Simulation summary

Within r2SCAN meta-GGA, ZrNb [No. 25] is found to have a calculated band gap of 0.00 eV.
Within HSE06 hybrid DFT, Zn$_2$MnO$_3$ [No. 164] is found to have a largest spin moment on one atom of 4.554 μB.
Within DFT (PBEsol), Nb$_3$W$_2$ [No. 139] is found to have a lowest optical phonon at the zone centre (negative if imaginary) of 86.73 cm⁻¹.
TeI4 [I41/amd] (-2.4% biaxial strain in the (001) plane) was studied in HSE06+D3, where its energy relative to the unstrained cell equals 2.047 meV/atom and its mean in-plane stress, positive in tension equals -0.312 GPa.
Within rev-vdW-DF2, α-carbon monoxide is found to have an elastic constant C11 of 2.56 GPa, an elastic constant C12 of 3.90 GPa and an elastic constant C44 of 2.45 GPa. Experiment gives it a C11 of 2.41 GPa (α, 61 K, ultrasonic) and a C12 of 1.44 GPa (α, 61 K, ultrasonic).
CCl$_3$F$_3$Si [No. 12] (ε_[100] = +0.8%, uniaxial) was studied in HSE06+D3, where its calculated smallest direct gap equals 7.934 eV.
NaAl2S3I [Cm] was studied in HSE06 hybrid DFT, where its formation energy equals -1.22 eV per atom.
Within DFT-LDA, Hf2CN [Pmm2] (remark: doubtful: it includes the strain energy of another functional's geometry) is found to have a formation energy of -1.66 eV per atom.
Ta$_7$Pt$_6$ [No. 166] was studied in MACE-MPA-0 (machine-learned potential), where its elastic constant C44 equals 53.01 GPa, its Poisson's ratio (Hill average) equals 0.345, its longitudinal speed of sound in a polycrystal equals 4.287 km/s, its transverse speed of sound in a polycrystal equals 2.088 km/s and its elastic Debye temperature equals 272.7 K.
Within HSE06 hybrid DFT, RhNiSi$_3$Ge [No. 10] (remark: doubtful: it includes the strain energy of another functional's geometry) is found to have a formation energy of -0.41 eV per atom.
Co$_6$Cu [No. 12] was studied in r2SCAN meta-GGA, where its density of states within about 0.2 eV of the Fermi level equals 0.683 states/eV per atom, its spin polarisation near the Fermi level equals -61.57 % and its largest spin moment on one atom equals 1.887 μB.
BaBiSbO$_6$ [No. 149] (constrained to the BaBiAsO$_6$ lattice) was studied in mTASK, where its hole mass (harmonic mean over directions) equals 2.572 m_e.